DFT results

r2SCAN run on Pd5AgP in P4/mmm, In substituting for Ag, 1 in 4 finished: ΔE_sub = -1.98 eV
PBEsol run on La2AsTe in P4/mmm, neutral As-on-Te antisite (As_Te), 32 atoms/cell finished: density of states N(E) averaged over approximately E_F ± 0.4 eV = 0.415 states/eV per atom
PBEsol run on In3S4 in I41/amd, Ni substituting for In (6-fold site), 1 in 12 finished: c = 10.96 angstrom, mean dopant-site bond length (CN = 6) = 2.338 angstrom, atomic volume change ΔΩ/Ω_0 = -5.702 %
r2SCAN+rVV10 run on barium yttrium sulfide (Ba2YS3) in P-3m1 finished: E_form = -2.43 eV/atom
PBEsol run on double perovskite MgLa2GeO6, La-site Na (Na_La), substituted fraction x = 1/8 (remark: doubtful) finished: net μ_spin per cell = 1.118 μB, maximum local spin moment = 0.069 μB
PBEsol run on ScAu5 intermetallic in P-62m, Au-site Cu (Cu_Au) (next to 10 Au and 2 Sc), substituted fraction x = 1/30 finished: density of states N(E) averaged over approximately E_F ± 0.4 eV = 0.490 states/eV per atom
HSE06 run on LaNi2Si2 in P4/nmm finished: calculated VBM–CBM gap = 0.00 eV
LDA run on titanium cobalt germanide (TiCoGe2) in P4/nmm, (100)-oriented surface, 7.4-Å-thick slab (remark: doubtful: it includes the strain energy of another functional's geometry) finished: surface energy per unit area = 1.95 J/m^2